Computed values

Si, point defect Rh_i, ground-state configuration in each charge state; DD-r²SCAN; principal value of the isotropic elastic dipole tensor, P, for q = +1 and EF = E_VBM (positive = expansive): 2.9 eV